DFT results

With GGA-PBEsol, we obtain for BaZrV2O8 in P-3m1 an enthalpy of formation of -2.92 eV atom⁻¹.

With GGA-PBEsol, we obtain for trigonal CsPbO6I in P312 (fixed CsGeO6I cell) (remark: without LO-TO splitting) a top zone-centre optical mode of 696 1/cm.